## amorphous gallium-zinc oxide (5:1 Ga:Zn), O atom (of a hydroxyl; neighbours Ga at 1.90 Å (which has 4 O), Ga at 1.90 Å (4 O); H at 0.969 Å; 0.97 Å from the defect) at interstitial H (charge +1; as a hydroxyl; nearest metals Ga at 2.5 Å, Ga at 2.5 Å, Ga at 2.8 Å, Zn at 3.1 Å and Zn at 3.3 Å), 1 eV smearing, energy calibration from the experimental ZnO peak position
r2SCAN with half a core hole results
remark: such values missed their lab check; a learned potential made the glass
photon energy at which the O K-edge absorption cross section first reaches 0.25 Mb: 534.86 eV
normalized first moment of the O K-edge XAS spectrum over 528–548 eV: 540.52 eV
O K-edge XAS peak position (1st of 2 peaks): 537.3 eV
O K-edge absorption peak energy (2nd of 2 peaks): 539.6 eV

## Ga2O3 with an amorphous structure, mean spectrum of 8 random O atoms, defect-free, melt-quenched sample 6, broadened by 1 eV, energy scale aligned to the experimental peak of ZnO
r2SCAN with half a core hole results
remark: such values missed their lab check; a learned potential made the glass
photon energy at which the O K-edge absorption cross section first reaches 0.25 Mb: 532.95 eV
normalized first moment of the O K-edge XAS spectrum over 528–548 eV: 539.33 eV
O K-edge XAS peak position (1st of 2 peaks): 535.1 eV
O K-edge absorption peak energy (2nd of 2 peaks): 538.2 eV